formula & symmetry & system & method & remark & result \\
\hline
hexafluoroacetylacetone (enol) adsorbed on fluorinated α-Al2O3(0001), with 15.3 bridging F per nm² & - & molecularly adsorbed at 0.73 per nm² & r2SCAN+rVV10 & - & net Bader charge on the adsorbate 0.01 e; vacuum level shift on adsorption 0.07 eV \\
zincblende GeSi & F-43m & silver replacing silicon (AgSi) & DD-RSH-CAM & - & zero phonon line (hole capture at charge -1) 0.63 eV; relaxation energy (hole capture at charge -1) 0.12 eV; mean phonon energy (hole capture at charge -1) 31 meV; lower bound on the Huang Rhys factor (hole capture at charge -1) 4.0; classical barrier to nonradiative capture (hole capture at charge -1) 0.52 eV; emission peak if radiative (hole capture at charge -1) 0.50 eV \\
CH3NCCH2 on Si-terminated CoSi2(111) & - & - & rev-vdW-DF2 & - & shortest bond from adsorbate C to surface Si 1.99 Å; shortest bond from adsorbate C to surface Co 1.92 Å; shortest bond from adsorbate N to surface Si 1.82 Å; C-H bond length within the adsorbate 1.10 Å; C-C bond length within the adsorbate 1.46 Å; longest C-N bond length within the adsorbate 1.46 Å \\
gas-phase reaction Mg(OAc)2 → Mg(OAc) + OAc & - & - & ωB97M(2)//PBE0-D3(BJ) & not checked against measurements & bond dissociation enthalpy at 298 K 530.2 kJ/mol \\
Si DB backed by three Si atoms near the Si(001)/Al2O3 interface & - & 0.6 Å deep in Si, interface 2, bottom Si(001)/Al2O3 interface & r²SCAN & one site in one model; one charge is only metastable; the same calculation in HSE06 failed its lab check & transition level above valence band of Si (+1/0) -0.25 eV \\
a free-standing (100) film of 6 cation layers cut from monoclinic (P21/c) HfO2 & - & bare & r2SCAN+rVV10 & not checked against measurements & mean bond length of O bound to 2 cations (at the surface) 1.97 Å; mean Bader charge of O bound to 2 cations (at the surface) -1.22 e; mean bond length of O bound to 4 cations (at the surface) 2.23 Å; mean Bader charge of O bound to 4 cations (at the surface) -1.38 e \\
dehydrated amorphous SiO2 surface exposing strained silicon atoms and bearing 1.4 free OH groups per square nanometer & - & Si atom (bonded to 3 C and N) of intact adsorbed SiMe3(NMe2), coverage 0.69 × 10¹⁴ cm⁻² & r2SCAN ΔSCF on r2SCAN+rVV10 geometries & not checked against measurements; one small patch, and a learned potential made the glass; the surface is metastable, as it has a lower form & core-level Si 2p3/2 binding-energy shift (relative to Si bonded to N and 3 C in gaseous SiMe3(NMe2)) 1.24 eV; initial-state part of the Si 2p3/2 shift (relative to Si bonded to N and 3 C in gaseous SiMe3(NMe2)) 1.94 eV; final-state (screening) part of the Si 2p3/2 shift (relative to Si bonded to N and 3 C in gaseous SiMe3(NMe2)) -0.70 eV \\
amorphous InGaZnO4 & - & O atom (of a hydroxyl; neighbours Ga at 1.95 Å (which has 4 O), Ga at 2.07 Å (5 O), In at 2.53 Å (6 O); H at 0.981 Å; 0.98 Å from the defect) at interstitial H (charge -1; as a hydroxyl; nearest metals Ga at 2.5 Å, Ga at 2.5 Å, Zn at 2.6 Å, Zn at 3.0 Å and In at 3.3 Å) & LAK on r2SCAN geometries & such values missed their lab check; a learned potential made the glass; it may ionize in a larger cell; metals trap two of the electrons, and in HSE06 such forms are almost never as stable as charge +1; includes a lasting rearrangement of the glass; the sign means little, as η is near 1 & quadrupole coupling C_Q of ¹⁷O 5.91 MHz; field-gradient asymmetry η 1 \\